First-principles data

r2SCAN gives Mn2Pd (I4/mmm) a net magnetic moment μ of 0.00 μB per atom.

r2SCAN predicts that Sr2IrTaO6 (P63/mmc) has a net magnetic moment μ of 0.00 μB per atom.

vdW-DF3-opt2 predicts that CaSb2Br2 (R-3m) has a net magnetic moment μ of 0.00 μB per atom.

r2SCAN+rVV10 gives CoSn3Br3 (P2_1/m) (remark: the magnetic order is undecided) a net magnetic moment μ of 0.07 μB per atom.

r2SCAN gives MoReIr2 (Pmm2) a net magnetic moment μ of 0.00 μB per atom.

r2SCAN+rVV10 gives CaLu2Te4 (R-3m) a net magnetic moment μ of 0.00 μB per atom.

PBEsol gives Sc4Zr3WN8 (R-3m) a net magnetic moment μ of 0.00 μB per atom.

r2SCAN+rVV10 predicts that TlNb3O8 (C2/m) has a net magnetic moment μ of 0.00 μB per atom.